Task: estimate the DD-PBE0 on HSE06 geometries result for the (Al<sub>Zr</sub> + Y<sub>Zr</sub>) complex in monoclinic ZrO<sub>2</sub> (space group P2<sub>1</sub>/c) (charge -1, spin 1/2, about C1 symmetry, nucleus: Zr with 7 O at 2.03 to 2.33 Å, 3.72 Å from the atom with the most spin) (remark: this charge is never the stable one; the isotropic part is numerically unsure by about 3 MHz; the isotropic part lacks core polarization).
Answer: isotropic component of the ⁹¹Zr hyperfine tensor 1.34 MHz

Q: What does HSE06 give for the (F<sub>O</sub> + Y<sub>Hf</sub>) complex in HfZrO<sub>4</sub> (space group Pc) (polar orthorhombic phase, Hf and Zr in alternate (001) planes, charge +1, spin 1/2, on the O site with 2 Hf and 1 Zr at a mean 2.11 Å, about C1 symmetry, nucleus: Zr with 7 O at 2.05 to 2.24 Å, 2.17 Å from the atom with the most spin) (remark: a lower, rearranged state exists; the isotropic part is numerically unsure by about 3 MHz; the isotropic part lacks core polarization)?
A: The isotropic component of the ⁹¹Zr hyperfine tensor is 11.8 MHz.